rev-vdW-DF2 gives CaBi2O4 [No. 166] a formation energy from the elements of -1.8 eV atom⁻¹.
PET-OMat-S (machine-learned potential) predicts that ordered ZrPtSi0.75Ge0.25 [No. 6] has a formation energy from the elements of -1.1 eV atom⁻¹.
optPBE-vdW predicts that BaMgLa2O5 [Immm] has a formation energy from the elements of -3.3 eV atom⁻¹.
r2SCAN+rVV10 gives a two-dimensional (2D) nanosheet of HfZr2S3Se3 [No. 146] (1L) (remark: doubtful: it includes the strain energy of another functional's geometry) a formation energy from the elements of -1.6 eV atom⁻¹.
r2SCAN+rVV10+SOC gives Hf6CN5 [No. 65] (remark: doubtful: it includes the strain energy of another functional's geometry) a formation energy from the elements of -1.9 eV atom⁻¹.
DFT-HSE06 gives Hf2Ta2C3 [No. 12] (remark: doubtful: it includes the strain energy of another functional's geometry) a formation energy from the elements of -0.9 eV atom⁻¹.
DFT-PBEsol gives InAlS2 [I4/mcm] a formation energy from the elements of -0.9 eV atom⁻¹.
MACE-MPA-0 (machine-learned potential) gives ordered Mg0.5Zn2.5BN3 [No. 139] a formation energy from the elements of -0.2 eV atom⁻¹.
DFT-HSE06 predicts that Pt4BiSb3As4 [No. 146] (remark: doubtful: it includes the strain energy of another functional's geometry) has a formation energy from the elements of -0.6 eV atom⁻¹.
DFT-HSE06 gives HfZr2CoNi2Al3 [Amm2] a formation energy from the elements of -0.6 eV atom⁻¹.
OFR2 gives Ru2PdNi3GeSi2 [No. 38] a formation energy from the elements of -0.4 eV atom⁻¹.
DFT-PBEsol gives Bi3TeSe3 [No. 11] a formation energy from the elements of -0.2 eV atom⁻¹.
DFT-HSE06 predicts that Hf4AlP [No. 124] (remark: doubtful: it includes the strain energy of another functional's geometry) has a formation energy from the elements of -0.7 eV atom⁻¹.
DFT-PBEsol gives Hf3Mn3GaSb2 [No. 189] a formation energy from the elements of 0.0 eV atom⁻¹.
DFT-r2SCAN predicts that CoRuPt2Ni6Al6 [No. 44] has a formation energy from the elements of -0.5 eV atom⁻¹.
WC predicts that Ba4Sr2N3H3 [No. 12] (remark: doubtful: it includes the strain energy of another functional's geometry) has a formation energy from the elements of -0.6 eV atom⁻¹.